First-principles data

Q: What does DFT-r2SCAN give for CaPtGeO$_6$ (P$\bar{3}$1c, no. 163) (at 300 K)?
A: The median free path (heat carriers) is 35 nm, the median speed (heat carriers) is 2.9 km/s and the median lifetime (heat carriers) is 12 ps.

Task: estimate the r2SCAN+rVV10 result for BaSeS$_3$ (Pnma, no. 62) (at 600 K).
Answer: median free path (heat carriers) 8.8 nm, median speed (heat carriers) 2.0 km/s and median lifetime (heat carriers) 3.8 ps

Task: estimate the DFT-r2SCAN result for Ba1 O7 Te2 Zn1 (No. 40) (at 600 kelvin).
Answer: median free path (heat carriers) 11 nm, median speed (heat carriers) 2.4 km/s and median lifetime (heat carriers) 3.7 ps

Q: What does DFT-r2SCAN give for Ba2LuRuO6 (Fm-3m) (at 300 K)?
A: The median free path (heat carriers) is 25 nm, the median speed (heat carriers) is 2.8 km/s and the median lifetime (heat carriers) is 12 ps.

Q: What does DFT-r2SCAN give for AgAlSiO$_4$ (I$\bar{4}$, no. 82) (at 600 K)?
A: The median free path (heat carriers) is 1.9 nm, the median speed (heat carriers) is 2.6 km/s and the median lifetime (heat carriers) is 0.78 ps.

Task: estimate the r2SCAN+U result for strontium manganese diphosphate (SrMnP$_2$O$_7$) (P2$_1$/c, no. 14) (at 300 K).
Answer: median free path (heat carriers) 21 nm, median speed (heat carriers) 2.7 km/s and median lifetime (heat carriers) 6.3 ps

Q: What does DFT-r2SCAN give for CuCo3Sn2S8 (Imm2) (at 600 K)?
A: The median free path (heat carriers) is 52 nm, the median speed (heat carriers) is 3.0 km/s and the median lifetime (heat carriers) is 16 ps.

Q: What does r2SCAN+rVV10 give for BaCaMgSbAs (Cmc21) (at 300 K)?
A: The median free path (heat carriers) is 29 nm, the median speed (heat carriers) is 2.1 km/s and the median lifetime (heat carriers) is 12 ps.